compound	symmetry	method	result	measured
TaSbO4	Pna21	r2SCAN shifted to the HSE06 gap	index of refraction along a at a wavelength of 589 nm 2.37; refractive index for 589 nm light polarised parallel to the b-axis 2.27; c-axis refractive index at 589 nm 2.31	refractive index = 2.37 (stibiotantalite, at 589 nm, least principal value), refractive index = 2.404 (stibiotantalite, at 589 nm, middle principal value, natural mineral)
C16H15N3O2S	P-1	r2SCAN+rVV10	hole effective mass at 2° from [1−11] 0.76 m_e; hole effective mass at 14° from [110] 6.0 m_e; hole effective mass at 14° from [1−1−1] 17 m_e	-